First-principles data

transition-state theory on rev-vdW-DF2//r²SCAN+rVV10 predicts that the reaction Ru(dmbd)(CO)3 → RuC9H10O3(NH2)* (in which the surface's Si-N bond parts, with what it took from the surface in brackets; Ru(dmbd)(CO)3 = tricarbonyl(2,3-dimethylbutadiene)ruthenium) at a full inhibitor layer of acetic acid (bound by AcOH + NH2* → C2H3O2* + NH3; 4.3 per nm²), less one molecule per cell, on amorphous Si$_{3}$N$_{4}$ with surface densities of 4.3 NH$_{2}$ and 4.3 NH per nm² (A = 1.16 nm², P = 10 Pa) (remark: not checked against measurements; an unconfirmed saddle; its edge-sharing tetrahedra may be unusually reactive; one patch of a glass that a learned potential made; the slab has a lower form; with estimated vibrations) has a log10 of the net rate per site in s⁻¹, ignoring competing reactions (150 °C) of -16.2, a log10 of the net rate per site in s⁻¹, ignoring competing reactions (250 °C) of -13.7 and a log10 of the net rate per site in s⁻¹, ignoring competing reactions (350 °C) of -13.3.
transition-state theory on HSE06-D3(BJ)//r²SCAN+rVV10 gives the reaction O-H* + Hf(MeCp)2Me(OMe) → O-Hf(MeCp)2Me* + MeOH (Hf(MeCp)2Me(OMe) = methoxo(methyl)bis(methylcyclopentadienyl)hafnium) at a full inhibitor layer of acetylacetone (enol) (bound by Hacac + OH* → C5H7O2* + H2O; 3.3 per nm²), less one molecule per cell, on amorphous HfO$_{2}$ with 6.7 OH/nm² (A = 1.19 nm², P = 10 Pa) (remark: not checked against measurements; a spectator ligand has slipped on or left its metal; a surface atom is drawn up, over an unknown barrier; one patch of a glass that a learned potential made; with estimated vibrations) a log10 of the net rate per site in s⁻¹, ignoring competing reactions (150 °C) of -21.5, a log10 of the net rate per site in s⁻¹, ignoring competing reactions (250 °C) of -18.2 and a log10 of the net rate per site in s⁻¹, ignoring competing reactions (350 °C) of -15.9.
transition-state theory on r²SCAN+rVV10 gives the reaction O-[C8H11O2Si]* + Ru(EtCp)2 → O-Ru(EtCp)* + [C8H11O2Si]EtCp (Ru(EtCp)2 = bis(ethylcyclopentadienyl)ruthenium) at a full inhibitor layer of trimethoxy(phenyl)silane (bound by SiPh(OMe)3 + H* → SiC8H11O2* + CH4O; 2.1 per nm²) on amorphous SiO2 with 4.1 OH per nm² (1.45 nm² cell, gas at 10 Pa) (remark: not checked against measurements; a higher saddle may lie on the way; from a constrained structure, not a true saddle; one patch of a glass that a learned potential made; the separated products may be too high; the slab has a lower form; with estimated vibrations) a log10 of the net rate per site in s⁻¹, ignoring competing reactions (150 °C) of -42.4, a log10 of the net rate per site in s⁻¹, ignoring competing reactions (250 °C) of -34.9 and a log10 of the net rate per site in s⁻¹, ignoring competing reactions (350 °C) of -29.8.
transition-state theory on optB88-vdW//r²SCAN+rVV10 predicts that the reaction O-H* + Mo(NMe2)4 → O-Mo(NMe2)3* + HNMe2 (Mo(NMe2)4 = tetrakis(dimethylamido)molybdenum) at a full inhibitor layer of bis(dimethylamino)dimethylsilane (bound by SiMe2(NMe2)2 + H* → SiC4H12N* + C2H7N; 1.8 per nm²) on amorphous Al2O3 with 7.2 OH per nm² (1.11 nm² cell, gas at 10 Pa) (remark: not checked against measurements; from a constrained structure, not a true saddle; its electronic state is in doubt; one patch of a glass that a learned potential made; the slab has a lower form; with estimated vibrations) has a log10 of the net rate per site in s⁻¹, ignoring competing reactions (150 °C) of -9.5, a log10 of the net rate per site in s⁻¹, ignoring competing reactions (250 °C) of -8.7 and a log10 of the net rate per site in s⁻¹, ignoring competing reactions (350 °C) of -8.1.
transition-state theory on r²SCAN+rVV10 predicts that the reaction [C2H5S]* + Ru(EtCp)2 → EtCp* + [C2H5S]Ru(EtCp) (Ru(EtCp)2 = bis(ethylcyclopentadienyl)ruthenium) at a full inhibitor layer of ethanethiol (bound by EtSH → C2H5S* + ½ H2; 6.1 per nm²), less one molecule per cell, on clean copper (111) surface (A = 1.48 nm², P = 10 Pa) (remark: not checked against measurements; a lower path may exist; from a constrained structure, not a true saddle; with estimated vibrations) has a log10 of the net rate per site in s⁻¹, ignoring competing reactions (150 °C) of -38.0, a log10 of the net rate per site in s⁻¹, ignoring competing reactions (250 °C) of -30.8 and a log10 of the net rate per site in s⁻¹, ignoring competing reactions (350 °C) of -25.9.
transition-state theory on optB88-vdW//r²SCAN+rVV10 predicts that the reaction Ru(tmm)(CO)3 → C7H5O3Ru* + H* (by C-H scission; Ru(tmm)(CO)3 = tricarbonyl(trimethylenemethane)ruthenium) at a full inhibitor layer of pyridine (bound by pyridine → C5H4N* + ½ H2; 4.6 per nm²) on clean molybdenum (110) surface (A = 1.54 nm², P = 10 Pa) (remark: not checked against measurements; assumes that the H is carried off; with estimated vibrations) has a log10 of the net rate per site in s⁻¹, ignoring competing reactions (150 °C) of -25.2, a log10 of the net rate per site in s⁻¹, ignoring competing reactions (250 °C) of -21.0 and a log10 of the net rate per site in s⁻¹, ignoring competing reactions (350 °C) of -18.1.
transition-state theory on optB88-vdW//r²SCAN+rVV10 gives the reaction [S]* + Si2Cl6 → Cl* + [S]Si(SiCl3)Cl2* at a full inhibitor layer of butanethiol (bound by BuSH → C4H9* + S* + ½ H2; 2.7 per nm²) on clean tungsten (110) surface (A = 1.48 nm², P = 10 Pa) (remark: not checked against measurements; an unconfirmed saddle; the product can fall back, so it assumes a further step that takes 1 s; the separated products may be too high; with estimated vibrations) a log10 of the net rate per site in s⁻¹, ignoring competing reactions (250 °C) of -11.7, a log10 of the net rate per site in s⁻¹, ignoring competing reactions (400 °C) of -12.3 and a log10 of the net rate per site in s⁻¹, ignoring competing reactions (550 °C) of -12.6.
transition-state theory on rev-vdW-DF2//r²SCAN+rVV10 gives the reaction Ru(CO)3(tmm·H)* + H2 → RuH(CO)3* + tmm·H2 on hydroxylated monoclinic ZrO2(-111), with 4.5 bridging OH per nm², carrying the product of O-H* + Ru(tmm)(CO)3 → O-Ru(CO)3(tmm·H)* (A = 1.33 nm², P = 10 Pa) (remark: not checked against measurements; with estimated vibrations) a log10 of the net rate per site in s⁻¹, ignoring competing reactions (150 °C) of -10.9, a log10 of the net rate per site in s⁻¹, ignoring competing reactions (250 °C) of -8.3, a log10 of the net rate per site in s⁻¹, ignoring competing reactions (350 °C) of -6.6 and a log10 of the net rate per site in s⁻¹, ignoring competing reactions (450 °C) of -5.3.
transition-state theory on r²SCAN+rVV10 predicts that the reaction MoO2Cl2 → MoOCl2* + O* at a full inhibitor layer of pyridine (bound by pyridine → C5H4N* + H*; 3.8 per nm²) on clean (001) surface of C54-TiSi$_{2}$ (A = 1.57 nm², P = 10 Pa) (remark: not checked against measurements; a lower path may exist; from a constrained structure, not a true saddle; the adsorbed precursor is ionized, so this holds only at about one per cell; the product can fall back, so it assumes a further step that takes 1 s; the rate leaves out the wait in a deeper state, so may be far too fast; the slab has a lower form; the top may be a constrained point on the way into the layer; with estimated vibrations) has a log10 of the net rate per site in s⁻¹, ignoring competing reactions (250 °C) of 4.2, a log10 of the net rate per site in s⁻¹, ignoring competing reactions (400 °C) of 2.4 and a log10 of the net rate per site in s⁻¹, ignoring competing reactions (550 °C) of -0.5.
transition-state theory on rev-vdW-DF2//r²SCAN+rVV10 gives the reaction C6H13S* → C6H13* + S* at a full inhibitor layer of hexanethiol (bound by HexSH → C6H13S* + ½ H2; 5.7 per nm²) on clean ruthenium (0001) surface (1.57 nm² periodic slab model) (remark: r2SCAN+rVV10 missed its lab check on layers' densities and losses; the loss may only thin the layer; the product can fall back, so it assumes a further step that takes 1 s; the products may lie far above their lowest places) a log10 of the net rate per site in s⁻¹, ignoring competing reactions (150 °C) of -4.3, a log10 of the net rate per site in s⁻¹, ignoring competing reactions (250 °C) of -3.4, a log10 of the net rate per site in s⁻¹, ignoring competing reactions (350 °C) of -2.9 and a log10 of the net rate per site in s⁻¹, ignoring competing reactions (450 °C) of -2.5.
transition-state theory on rev-vdW-DF2//r²SCAN+rVV10 predicts that the reaction Hf(MeCp)2Me2 → Hf(MeCp)2Me* + Me* (Hf(MeCp)2Me2 = dimethylbis(methylcyclopentadienyl)hafnium) on a-WO$_{3}$ surface (4.1 OH nm⁻²) representing the native oxide of tungsten (A = 1.46 nm², P = 10 Pa) (remark: this method missed its lab check on sticking probabilities; one patch of a glass that a learned potential made; the product can fall back, so it assumes a further step that takes 1 s; with estimated vibrations) has a log10 of the net rate per site in s⁻¹, ignoring competing reactions (150 °C) of -1.6, a log10 of the net rate per site in s⁻¹, ignoring competing reactions (250 °C) of -3.9, a log10 of the net rate per site in s⁻¹, ignoring competing reactions (350 °C) of -5.7 and a log10 of the net rate per site in s⁻¹, ignoring competing reactions (450 °C) of -7.0.
transition-state theory on HSE06-D3(BJ)//r²SCAN+rVV10 gives the reaction Si-H* + TiBr4 → Si-Br* + TiHBr3 on Si(100)-(2×1), with one H on each dimer atom (1.18 nm² cell, gas at 10 Pa) (remark: r2SCAN+rVV10 missed its lab check on sticking probabilities) a log10 of the net rate per site in s⁻¹, ignoring competing reactions (150 °C) of -4.9, a log10 of the net rate per site in s⁻¹, ignoring competing reactions (250 °C) of -4.0, a log10 of the net rate per site in s⁻¹, ignoring competing reactions (350 °C) of -3.5 and a log10 of the net rate per site in s⁻¹, ignoring competing reactions (450 °C) of -3.0.
transition-state theory on rev-vdW-DF2//r²SCAN+rVV10 gives the reaction butanal → C4H8O* (in which its C bonds to the surface's N) on bare TiN(100) surface (A = 1.16 nm², P = 10 Pa) (remark: this method missed its lab check on sticking probabilities; the path was followed in a higher electronic state; the product can fall back, so it assumes a further step that takes 1 s; with estimated vibrations) a log10 of the net rate per site in s⁻¹, ignoring competing reactions (150 °C) of -2.6, a log10 of the net rate per site in s⁻¹, ignoring competing reactions (250 °C) of -4.7, a log10 of the net rate per site in s⁻¹, ignoring competing reactions (350 °C) of -6.2 and a log10 of the net rate per site in s⁻¹, ignoring competing reactions (450 °C) of -7.2.
transition-state theory on HSE06-D3(BJ)//r²SCAN+rVV10 gives the reaction MoO2Cl* + H2 → MoHO2* + HCl on non-crystalline Ta$_{2}$O$_{5}$ with 4.7 OH nm⁻², on which O-H* + MoO$_{2}$Cl$_{2}$ → O-MoO$_{2}$Cl* + HCl has taken place (A = 1.27 nm², P = 10 Pa) (remark: not checked against measurements; one patch of a glass that a learned potential made; the precursor's own reaction is doubtful; the reference surface relaxed to a lower form; the slab has a lower form) a log10 of the net rate per site in s⁻¹, ignoring competing reactions (150 °C) of -13.8, a log10 of the net rate per site in s⁻¹, ignoring competing reactions (250 °C) of -10.7, a log10 of the net rate per site in s⁻¹, ignoring competing reactions (350 °C) of -8.6 and a log10 of the net rate per site in s⁻¹, ignoring competing reactions (450 °C) of -7.2.